DFT results

Task: estimate the r²SCAN+rVV10//rev-vdW-DF2 result for the reaction Rh(cod)(Cp)* + O* → Rh(Cp)* + cyclo[CH(O)CH2CH2CHCHCH2CH2CH]* on Rh(111) precovered with 5.1 O per nm² (1.57 nm² cell, cod: 1,5-cyclooctadiene) (remark: the same calculation in rev-vdW-DF2 missed its lab check on clean surfaces' barriers; the barrier may be too high, as the path starts above the reactants' lowest state; only an estimate, as no saddle converged; the slab's lower magnetic state isn't used).
Answer: activation energy relative to the separately adsorbed reactants 3.21 eV

Task: estimate the rev-vdW-DF2 result for the elementary step NiCl₂(ads) + Al(ads) → AlCl(ads) + NiCl(ads) on the Al-terminated (100) surface of NiAl (remark: this method missed its lab check; the saddle is only one stage's, and another may be higher; DFT didn't follow the whole path).
Answer: activation energy relative to the separately adsorbed reactants 0.68 eV